Calculated properties

Within GGA-PBEsol, orthorhombic Ni₃Sb is found to have a modulus of elasticity in shear of 60 GPa and a modulus of elasticity in tension of 163 GPa.

Within r²SCAN, benitoite-type CaKO₉P₃ is found to have a modulus of elasticity in shear of 22 GPa and a modulus of elasticity in tension of 58 GPa.